Simulation summary

r2SCAN+rVV10 gives NaBaSr₃Ta₃O₁₂ [R-3m] a formation energy from the elements of -3.2 eV atom⁻¹.